Within PBEsol, PtGe (space group No. 186) is found to have a mass density of 13.22 g/cm³, a mean nearest-neighbour (NN) spacing of 2.456 angstrom, an a-axis lattice constant of 3.019 angstrom, a c lattice constant of 8.516 angstrom and a minimum Pt–neighbor distance d<sub>min</sub> of 2.456 angstrom.
Within MACE-MPA-0 (machine-learned potential), InAl<sub>5</sub>N<sub>5</sub>As (space group No. 156) is found to have a VRH shear modulus G of 51.26 GPa, an isotropic Young's modulus in the Voigt–Reuss–Hill (VRH) scheme of 137.2 GPa, a C<sub>11</sub> of 215.9 GPa, a C<sub>12</sub> of 85.75 GPa, a C<sub>13</sub> of 107.6 GPa and a C<sub>33</sub> of 250.7 GPa.
Within r2SCAN, VHf2NbC4 (space group Pmmm) is found to have a near-Fermi-level density of states (DOS, window half-width ≈ 0.2 eV) of 0.374 states/eV per atom.
Within PBE, Ga<sub>5</sub>P<sub>2</sub>As<sub>2</sub>Sb (space group No. 160) (-0.8% isotropic strain within the (10-10) plane) is found to have a strain perpendicular to the (10-10) plane of 0.571 %.
Within HSE06, TaNbO<sub>5</sub> (space group No. 71) (P = 1.5 GPa) is found to have a computed minimum direct energy gap of 3.416 eV.
Within PBE, WMo3Se4Te4 (space group Imm2) (+2.25% biaxial strain in the (010) plane) is found to have a hole effective mass m<sub>h</sub>* harmonically averaged over directions of 1.043 m_e.
AlB7N8 (space group Imm2) (at 1.5 GPa) was studied in PBE+D3(BJ), where its computed band-gap energy equals 2.47 eV.
ZnP4 (space group P21/c) was studied in r2SCAN, where its mass density equals 3.420 g/cm³, its mean nearest-neighbour (NN) spacing equals 2.235 angstrom, its a-axis lattice constant equals 5.026 angstrom, its cell parameter along the b axis equals 5.023 angstrom, its c lattice constant equals 7.407 angstrom and its conventional unit cell angle β equals 100.6 degrees.
Within PBE, Hf<sub>2</sub>VCN<sub>2</sub> (space group No. 71) (-1.2% isotropic strain within the (001) plane) (remark: doubtful) is found to have an atomic volume of 10.9 A^3/atom.
Within MS2, a sheet of Hf<sub>2</sub>SSe<sub>3</sub> is found to have an E<sub>vac</sub> − E<sub>VBM</sub> of 5.94 eV.
Within GW (G0W0 from LDA), α-CsCl (space group Pm-3m) (+1.5% biaxial strain in the (001) plane) is found to have a computed minimum direct energy gap of 7.690 eV. In the lab, unstrained CsCl (CsCl type, Pm-3m) shows a band gap of 8.3 eV (mostly low-temperature values).
RuCo<sub>2</sub>Ni<sub>2</sub>Si<sub>10</sub> (space group No. 160) (P = 4.5 GPa) was studied in SCAN, where its near-Fermi-level density of states (DOS, window half-width ≈ 0.4 eV) equals 0.250 states/eV per atom.
Within PBEsol, Sc<sub>2</sub>AlInN<sub>4</sub> (space group No. 74) (ordered, space group Imma, 62% unlike pairs) is found to have a formation enthalpy of -1.22 eV per atom.
Within PBE, GeScInS<sub>4</sub> (space group No. 160) (remark: doubtful: the gap is so narrow that the bands may be inverted) is found to have a hole effective mass m<sub>h</sub>* harmonically averaged over directions of 0.720 m_e.
HfZrO<sub>4</sub> (space group No. 50) was studied in r2SCAN, where its relative energy vs. the P4/nbm polymorph equals -14.64 meV per atom.
SrCaTiO<sub>4</sub> (space group No. 107) (-2% isotropic strain within the (001) plane) was studied in PBE, where its strain perpendicular to the (001) plane equals 1.459 %.
Within revPBE, LiGaO<sub>2</sub> (space group No. 33) (remark: doubtful: it includes the strain energy of another functional's geometry) is found to have a relative energy vs. the R-3m polymorph of 2.89 meV per atom.
Within PBEsol, VNbO<sub>4</sub> (space group No. 119) is found to have an atomic volume of 12.0 A^3/atom.
HfZr3O8 (space group P-42m) was studied in PBEsol, where its a-axis lattice constant equals 5.060 angstrom, its c lattice constant equals 5.165 angstrom, its mass density equals 7.284 g/cm³ and its mean nearest-neighbour (NN) spacing equals 2.066 angstrom.
cubic PbF<sub>2</sub> was studied in PBE, where its bulk modulus B equals 68 GPa. Experiment gives it a bulk modulus of 61 GPa (fluorite, mean cation polyhedral modulus, equals crystal's by symmetry).
LiBiO<sub>3</sub> (space group No. 148) was studied in vdW-DF-cx, where its electron band mass equals 0.31 m_e.
Within vdW-DF-cx, Au<sub>2</sub>BiGaO<sub>4</sub> (space group No. 164) (remark: doubtful: the gap is so narrow that the bands may be inverted) is found to have a hole effective mass m<sub>h</sub>* harmonically averaged over directions of 0.516 m_e.
Co<sub>2</sub>AgCu<sub>3</sub> (space group No. 6) was studied in MACE-MPA-0 (machine-learned potential), where its lowest zone-center optical phonon frequency (negative if imaginary) equals 71.45 cm-1.
Within PET-MAD-S 1.6 (machine-learned potential), CaPb<sub>2</sub>PSb (space group No. 156) is found to have a C<sub>44</sub> of 3.31 GPa.